Computed values

O-deficient site (V_O) with added N close to the a-Al2O3/a-InGa3Zn2O8 interface, a-InGa3Zn2O8 side of interface 1, d = 1.1 Å; HISS (remark: one site in one model; includes a wider rearrangement of the stack; an unsure charge correction; its depth differs with its charge; the same calculation in HSE06 missed its lab check); (+4/+3) charge transition level above the a-InGa3Zn2O8 VBM: 1.99 eV
N on O's site near the interface of amorphous HfO2 on amorphous InGa3Zn2O8, 5.5 Å into the amorphous HfO2 from interface 1, at a site bonded to 4 Hf; r2SCAN (remark: one site in one model; one charge is only metastable; includes a wider rearrangement of the stack; the same calculation in HSE06 missed its lab check); (+2/+1) charge transition level above the a-InGa3Zn2O8 VBM: 2.08 eV; (+2/-1) charge transition level above the a-InGa3Zn2O8 VBM: 1.73 eV